Computed values

TiAlLaSrO6 in P4mm, tetragonal / r2SCAN / K0: 196 GPa
Ni20Mo3B6 in Fm-3m, cubic / r2SCAN / total magnetic moment per atom: 0.00 Bohr magnetons per atom
IrNi in I4_1/amd, tetragonal / r2SCAN (remark: the magnetic order is undecided) / largest site-resolved magnetic moment: 0.22 μ_B / saturation magnetisation μ_0M_s: 0.00 T / absolute DOS spin polarization at EF: 0.00 % / FM stabilisation energy against the most favourable competing order: -1 meV per magnetic atom
TlCo2PtO6 in Cmcm / r2SCAN (remark: the magnetic order is undecided) / total magnetic moment per atom: 0.00 Bohr magnetons per atom
Ba21OSe6S8F12 in P31m, trigonal / r2SCAN / cell volume per atom: 28.4 A^3/atom
Bi2Mg2Ba in R-3m, rhombohedral / HSE06+D3 / theoretical lowest direct bandgap: 0.67 eV / theoretical E_gap with SO coupling: 0.00 eV / theoretical density: 6.11 g/cc / energy above the lowest-energy combination of other phases: 116 meV per atom [lab value: Bi2Mg2Ba (Al2CaSi2 type, P-3m1): density = 5.95 g/cm³ (X-ray density)]
La3Ga5HfO14 in P321 / r2SCAN (on a learned potential's structures, which DFT didn't relax again where its forces were small, with any size correction from that potential's own relaxations) / migration energy Em of H_i along the easiest route: 0.55 eV
ZrCuCsTe3 in Cmcm, orthorhombic / r2SCAN / shear modulus: 17 GPa / elastic modulus (E): 42 GPa
RhAlF6 in Fm-3m, cubic / r2SCAN / cell volume per atom: 13.4 A^3/atom
Os4GeSi5 in P21212, (102) surface / r2SCAN / ionization energy: 4.75 eV
Ni3CsGe2Si2 in R-3m, rhombohedral / r2SCAN+rVV10 / shear modulus: 29 GPa / elastic modulus (E): 71 GPa
SrC2 in P42/mmc / HSE06 with spin-orbit coupling where it matters, over all directions / electron effective mass: 0.47 mₑ
Hg4GeTe5 in P2_1, monoclinic / r2SCAN+rVV10 / total magnetic moment per atom: 0.00 Bohr magnetons per atom
VLi3O4 in I-42m, tetragonal / r2SCAN / total magnetic moment per atom: 0.00 Bohr magnetons per atom
lithium niobate-type TiMgO3 / PBEsol / theoretical density: 3.93 g/cc / energy above the lowest-energy combination of other phases: 22 meV per atom [lab value: TiMgO3 (hexagonal, R-3): density = 3.85 g/cm³ (298 K)]
LiYMo6S8 in P-1 / r2SCAN+rVV10 / theoretical density: 5.54 g/cc / energy above the lowest-energy combination of other phases: 26 meV per atom / E_coh: 5.26 eV atom⁻¹
Pt5Ni4 in C2/m, monoclinic / r2SCAN / largest site-resolved magnetic moment: 0.99 μ_B / saturation magnetisation μ_0M_s: 0.54 T / absolute DOS spin polarization at EF: 70 % / FM stabilisation energy against the most favourable competing order: 53 meV per magnetic atom
Ca3EuCl4F4 in P4mm / HSE06 / theoretical lowest direct bandgap: 3.28 eV
AlOs2Re2W2V3 in I4/mmm, tetragonal / r2SCAN / cell volume per atom: 14.2 A^3/atom
NbZrBaRbO6 in F-43m, cubic / r2SCAN / ε_elec from r2SCAN: 4.93
Ni2LaSi2 in I4/mmm, tetragonal, point defect He_i / r2SCAN / change in total magnetization of the cell upon insertion of one He atom: 0.00 μ_B
Sc2Y2SrSi2S in P4/mmm, tetragonal / r2SCAN / cell volume per atom: 24.2 A^3/atom
HfLa2Si2O8F2 in P-1, triclinic / PBE0 / theoretical lowest direct bandgap: 7.68 eV / theoretical density: 4.84 g/cc / energy above the lowest-energy combination of other phases: 53 meV per atom
CeRhAuSi in Cmcm / r2SCAN / formation energy from the elements: -1.02 eV atom⁻¹
Fe2Mo3O12 in Pbcn / r2SCAN+U / total magnetic moment per atom: 0.00 Bohr magnetons per atom
Al2RhLi (11-20) in R-3m, rhombohedral / r2SCAN / electron work function: 3.85 eV
Ti3N4 in R-3m, rhombohedral / r2SCAN / theoretical lowest direct bandgap: 1.41 eV
Ni4DySi in Cmmm, orthorhombic / r2SCAN / cell volume per atom: 13.2 A^3/atom
Bi3Pt4Sb5 in R3, rhombohedral / PBEsol / K0: 110 GPa
Na2CaAl2SiO12P2 in Cc, monoclinic / r2SCAN / total magnetic moment per atom: 0.00 Bohr magnetons per atom
Ti2PtMg2O8 (100) in C2/m, monoclinic, slab: large / the study of adsorption in HSE06 (starting from r2SCAN's structures) / OH adsorption energy (HSE06): 1.95 eV
rock salt ErSb / r2SCAN+rVV10 (remark: 4f moments left out) / total magnetic moment per atom: 0.00 Bohr magnetons per atom